Simulation summary

With HSE, we obtain for the (10-11) surface plane of rhombohedral Ti7Ni6 intermetallic (space group R-3m, No. 166) (film thickness 12.3 Å) a density of states within about 0.2 eV of the Fermi level of 0.787 states/eV per atom.

Calculations on a hexagonal Sc4C2SbTe(11-20) slab (space group P-6m2, No. 187) (film thickness 3.4 Å) with TM (remark: doubtful) yield a density of states within about 0.2 eV of the Fermi level of 0.086 states/eV per atom.

Calculations on hexagonal tantalum vanadium boride TaVB4 (space group P6/mmm, No. 191) with r²SCAN yield a density of states within about 0.2 eV of the Fermi level of 0.374 states/eV per atom.

Calculations on MgGdAg (space group P-62m) with LDA (VWN) (remark: not the ground state) yield a density of states within about 0.2 eV of the Fermi level of 1.172 states/eV per atom, a spin polarisation near the Fermi level of -17.13 % and a largest spin moment on one atom of 6.973 μB.

Calculations on trigonal Ta4W5 intermetallic (space group P-3m1, No. 164) with GGA-PBEsol yield a density of states within about 0.2 eV of the Fermi level of 0.606 states/eV per atom.

With r²SCAN, we obtain for cubic Sc2IrCo intermetallic (space group Fm-3m, No. 225) a density of states within about 0.2 eV of the Fermi level of 0.343 states/eV per atom, a mean Fermi velocity of 5.233 10⁵ m/s, a spin polarisation near the Fermi level of 12.90 % and a largest spin moment on one atom of 1.283 μB.

With r²SCAN, we obtain for the (11-20) surface plane of rhombohedral CaSn2 intermetallic (space group R-3m, No. 166) (film thickness 11.1 Å) a density of states within about 0.2 eV of the Fermi level of 0.661 states/eV per atom.

Calculations on the (001) surface plane of orthorhombic Ta5Ru6Cu intermetallic (space group Immm, No. 71) (film thickness 19.7 Å) with vdW-DF2 yield a density of states within about 0.2 eV of the Fermi level of 0.605 states/eV per atom.

Calculations on the (0001) surface of Au2AgZn4 (space group R-3m) (6.9 Å film) with r2SCAN+SOC yield a density of states within about 0.2 eV of the Fermi level of 0.345 states/eV per atom.

With LDA, we obtain for monoclinic calcium triphosphide (space group C2/m, No. 12) a density of states within about 0.2 eV of the Fermi level of 0.040 states/eV per atom.

With HSE12, we obtain for the (110) surface plane of tetragonal MnPd3Al4 intermetallic (space group P4/mmm, No. 123) (film thickness 4.2 Å) a density of states within about 0.2 eV of the Fermi level of 0.245 states/eV per atom, a spin polarisation near the Fermi level of -16.93 % and a largest spin moment on one atom of 4.120 μB.

Calculations on the (100) surface plane of tetragonal Hf3In4 intermetallic (space group P4/mbm, No. 127) (film thickness 15.2 Å) with GGA-PBEsol yield a density of states within about 0.2 eV of the Fermi level of 1.032 states/eV per atom.